Calculated properties

| Formula | Space group | System | Method | Remark | Result |
|---|---|---|---|---|---|
| BiSbS2O6F2 | Pm, #6 | - | HSE06 | - | calculated VBM–CBM gap 4.65 eV |
| YLuInO2 | I4mm, #107 | - | PBEsol | - | lowest zone-center optical phonon frequency (negative if imaginary) 60.81 cm⁻¹ |
| DyCuP2 | I-4m2 | - | r2SCAN | - | V/N 17.7 Å^3/atom |
| Ba4ZnCd | Cmmm, #65 | -3% biaxial strain in the (001) plane | HSE06 | without LO-TO splitting | top zone-centre optical mode 102 cm⁻¹ |
| Rb2Ra2SO2 | C2/m | - | LDA | - | ΔHf -1.88 eV/atom |
| Ga2AlPAs2 | Cm, #8 | - | r2SCAN | - | cell parameter a 13.13 Å; length of lattice vector b 3.959 Å; unit-cell edge length c 5.599 Å; density 4.380 g/cm3; nearest-neighbor distance averaged over all atoms 2.396 Å; mean interatomic distance between gallium and its 4 nearest neighbouring atoms 2.424 Å |
| Rb3NaCuI5 | Imm2 | - | PBEsol | - | ΔHf -1.26 eV/atom |
| LaZnPO | R-3m, #166 | - | HSE06 | - | lowest zone-center optical phonon frequency (negative if imaginary) 78.09 cm⁻¹ |